DFT results

At the r²SCAN level, Mg$_2$FeO$_3$ (space group P$\bar{1}$, triclinic) shows a Néel temperature T$_N$ of 159 K, a mean-field critical temperature of 323 K, a Weiss temperature θ$_W$ of 37 K, a magnon energy bandwidth of 66 meV, a max. magnon speed of 13 km/s and a smallest spin wave velocity of 1.3 km/s.
At the r²SCAN level, Zr$_2$Mo$_3$Mn (space group R$\bar{3}$m, rhombohedral) (remark: With all its spins parallel, the crystal lies 32 meV per spin above this order in r2SCAN, which is far more than in the model. So its spins don't follow the model, and none of these values can be relied on) shows a Néel temperature T$_N$ of 246 K, a mean-field critical temperature of 414 K, a Weiss temperature θ$_W$ of 311 K, a magnon energy bandwidth of 169 meV and a max. magnon speed of 13 km/s.